DFT results

crystal; symmetry; case; theory; result
B4 V2 Zr1; No. 71; -; r2SCAN; "number of electrons in occupied 4d states per Zr atom 3.1; normalized first moment of the occupied Zr 4d projected density of states about E_F -3.88 eV; number of electrons in occupied 3d states per V atom 3.8; normalized first moment of the occupied V 3d projected density of states about E_F -2.29 eV; number of electrons in occupied 2p states per B atom 2.5; normalized first moment of the occupied B 2p projected density of states about E_F -4.43 eV"
Br4 O2 Os1 Rb2; No. 139; -; r2SCAN+rVV10; conduction-band effective mass 0.94 m₀
Al5 Mg7 Sr1; No. 44; -; r2SCAN; "abs. cross section per particle volume (small sphere in water, 400–700 nm) 8.7 μm²/μm³; abs. cross section per particle volume (small sphere in water, 700–1350 nm) 2.2 μm²/μm³"
Ag1 In1 Pd1 Zn1; No. 216; -; r2SCAN; ΔE_f -0.27 eV per atom
Co2 Ir1 Zr3; No. 65; -; r2SCAN; "44 component of the elastic stiffness tensor in Voigt notation 69.1 GPa; 55 component of the elastic stiffness tensor in Voigt notation 71.6 GPa; 66 component of the elastic stiffness tensor in Voigt notation 71.4 GPa"
Al1 V6 W2; No. 12; -; r2SCAN; "V 3d projected DOS at the Fermi level (states/eV per V atom) 1.06; W 5d projected DOS at the Fermi level (states/eV per W atom) 0.54; Al 3p projected DOS at the Fermi level (states/eV per Al atom) 0.39"
Al1 Sr4 Zn1; No. 123; -; r2SCAN; "shortest Sr–Zn bond length 3.37 Å; shortest Sr–Al bond length 3.41 Å"
F7 O5 V4; No. 1; -; r2SCAN+U; conduction-band effective mass 2.00 m₀
Al5 Ni4 Ta1; No. 123; -; r2SCAN; density of states at the Fermi level 0.36 per eV per atom
Al4 Ir1 Pd1 Sr2; No. 38; 193Ir Mössbauer parameters; r2SCAN; Ir isomer shift relative to Ir metal 1.07 mm/s
As1 K3 S11 Ta2; No. 9; -; r2SCAN; "dE_g/dP -27.7 meV/GPa; computed ∂E_g/∂(ln V) 0.46 eV; computed V(∂E_g^dir/∂V) 0.41 eV; hydrostatic bulk modulus 16.4 GPa"
Hf6 Ni1 Si2; No. 189; -; r2SCAN; "Hf 5d projected DOS at the Fermi level (states/eV per Hf atom) 0.81; Ni 3d projected DOS at the Fermi level (states/eV per Ni atom) 0.35; Si 3p projected DOS at the Fermi level (states/eV per Si atom) 0.21"